Simulation summary

WTi2VC4(010) slab (C2/m, #12), film thickness 4.5 Å
functional: r2SCAN
mean nearest-neighbour (NN) spacing: 2.054 Å
geometric slab thickness excluding atomic radii: 3.142 Å
shortest interatomic contact: 2.007 Å

Li4Ba2As3P (Amm2, #38)
functional: LDA
formation energy referenced to the I4/mmm phases of Li2BaAs2 and Li2BaP2: 4.673 meV per atom

Ti2PtAgAl2(11-20) slab (P-6m2, #187), film thickness 6.6 Å
functional: r2SCAN
D(E) averaged from about 0.2 eV below to about 0.2 eV above E_F: 0.954 states/eV per atom

RbTlS (C2/m, #12), neutral Tl vacancy (V_Tl), 36-site supercell, all Δμ = 0 relative to the elemental phases
functional: PBEsol
remark: doubtful: it relaxed to a cell whose proportions differ from the given one's by over 8%
defect formation enthalpy ΔH_f: 1.04 eV

Ga8P7As (P3m1, #156), neutral P vacancy (V_P) (site 6 of 7), 48-site supercell, all Δμ = 0 relative to the elemental phases
functional: MACE-MPA-0 (machine-learned potential)
defect formation enthalpy ΔH_f: 2.83 eV

Sr4SbP2 (I-42d, #122), neutral interstitial Xe atom (Xe_i), 28-atom supercell
functional: PBEsol
remark: doubtful: the cells may differ in a second way, such as a distortion that only some of them made, so their differences needn't come from the stated change
D(E) averaged from about 0.4 eV below to about 0.4 eV above E_F: 0.034 states/eV per atom

W4SSe6Te (P3m1, #156), Br on the Te site (Br_Te), site fraction 1/4
functional: rev-vdW-DF2
calculated energy of the lowest unoccupied state relative to the highest occupied state: 0.000 eV

Y2RhGa3, (10-10) slab, ~14 Å thick, indexed on the ordered crystal's axes, outermost Ga replaced by Al
functional: r2SCAN
workfunction: 3.09 eV

monoclinic Sc2O3, vanadium on the Sc site (site 3 of 3), site fraction 1/12
functional: AK13
total magnetic moment per cell: 2 Bohr magnetons
maximum spin magnetic moment on a single atom: 1.918 Bohr magnetons

ScHfAg(001) slab (Pnma, #62), film thickness 12.0 Å
functional: PBEsol
workfunction: 3.81 eV

Mg2CrMn3S8 (R-3m, #166), P on the S site (P_S) (next to 1 Mg and 3 Mn), site fraction 1/16
functional: PBEsol
energy of substitution: 1.03 eV

1T'-WTe2 (P21/m, #11), 2D slab, layer count 4
functional: rVV10
cleaving energy: 0.46 J/m2

BaPd2Ga(10-10) slab (P63/mmc, #194), film thickness 7.6 Å
functional: PET-OMat-S (machine-learned potential)
γ_surf: 0.92 J/m2

Zn4S3Te (Cm, #8)
functional: N12
median optical excitation energy: 5.766 eV

Fe4Pt4Pd2MnNi5 (P2/m, #10)
functional: HSE06
magnetization M: 1.59 μ_B/atom

ZrTiFe2Ir2Al2 (P-4m2, #115), Ru on the Fe site (Ru_Fe), site fraction 1/8
functional: r2SCAN+rVV10
calculated largest energy gap near the Fermi level: 0.512 eV
calculated energy of the lowest unoccupied state relative to the highest occupied state: 0.512 eV

Mg2Ir2LiZn3 (C222, #21)
functional: TM
D(E) averaged from about 0.4 eV below to about 0.4 eV above E_F: 0.354 states/eV per atom

CePdAl3 (I4mm), (100) surface, 8.5 Å film
functional: PBEsol
γ_surf: 1.54 J/m2

LaPdIn4 (P21/m, #11), Cd on the In site (Cd_In) (6-fold site), site fraction 1/16
functional: rev-vdW-DF2
D(E) averaged from about 0.4 eV below to about 0.4 eV above E_F: 0.364 states/eV per atom

ScIrGa(100) slab (Pnma, #62), film thickness 12.6 Å
functional: r2SCAN
D(E) averaged from about 0.2 eV below to about 0.2 eV above E_F: 0.602 states/eV per atom

HfZr2TiSe8 (C2/m, #12)
functional: PET-OMat-S (machine-learned potential)
remark: doubtful: it includes the strain energy of another functional's geometry
formation energy referenced to the R-3m phases of Hf3TiSe8 and Zr3TiSe8: 0.066 meV per atom

HfSn3O8 (P2, #3), neutral interstitial H atom (H_i), 24-site supercell, all Δμ = 0 relative to the elemental phases
functional: r2SCAN
defect formation enthalpy ΔH_f: 1.58 eV

BaSr (P63/mmc), neutral N interstitial, 36-atom cell
functional: r2SCAN+SOC
D(E) averaged from about 0.4 eV below to about 0.4 eV above E_F: 1.409 states/eV per atom

YRh2Zn3 (P6/mmm, #191), Ag on the Rh site (Ag_Rh), site fraction 1/12
functional: PBEsol
D(E) averaged from about 0.4 eV below to about 0.4 eV above E_F: 0.588 states/eV per atom